1. zinc-blende Si0.5Ge0.5, cobalt substitutional on silicon, ordered alloy, -1 charge state, total spin 1, near-Cs symmetry: r²SCAN on HSE06 geometries integrated spin density summed over all Co sites 1.89 electrons, integrated spin density summed over all Ge sites 0.01 electrons, integrated spin density summed over all Si sites 0.10 electrons